## SiO2 on Si(110), Si dangling bond (backed by three Si, a centre of the Pb family) near the interface, 0.9 Å into the Si from interface 1, total charge 0, reaction: Si• + HF → Si-F + H
r²SCAN results
remark: one path at one site in one model; not checked against measurements
reaction energy from separated reactants to separated products: 0.25 eV

## near-interface Ga dangling bond backed by three N, SiO2 on the polar faces of Al0.25Ga0.75N, 0.6 Å into the Al0.25Ga0.75N from interface 1, the metal face, (0001), of Al0.25Ga0.75N against SiO2, total charge 0, reaction: Ga• + H2 → Ga-H + H
HSE results
remark: one path at one site in one model; not checked against measurements
reaction energy from separated reactants to separated products: 1.20 eV

## SiO2 on biaxially strained Si0.75Ge0.25(110) (in-plane lattice constant of Si), Si dangling bond (backed by three Si, a centre of the Pb family) near the interface, 0.9 Å into the Si0.75Ge0.25 from interface 1, total charge 0, reaction: Si• + HF → Si-F + H
HISS results
remark: one path at one site in one model; not checked against measurements
reaction energy from separated reactants to separated products: 0.23 eV